Computed values

formula; space group; method; remark; heat of formation [eV atom⁻¹]
BaPbF₆; R3̄; PET-MAD-S 1.6+D3(BJ) (machine-learned potential); -; -3.02
V₁₁Mn; Immm; PET-OMat-S (machine-learned potential); -; -0.06
VMoCl₆; R3̄; LDA; doubtful: it includes the strain energy of another functional's geometry; -1.23
YScRh₂Te₂; P4̄m2; SCAN+rVV10; -; -1.25
K2CuAuF6; I4/mmm; PET-MAD-S 1.6 (machine-learned potential); -; -2.09
SrPbF₆; R3̄; PBEsol; -; -2.72
GeSb; Pmna; PBEsol; -; 0.19
MnNi₃Cu₃; I4mm; PBEsol; -; 0.09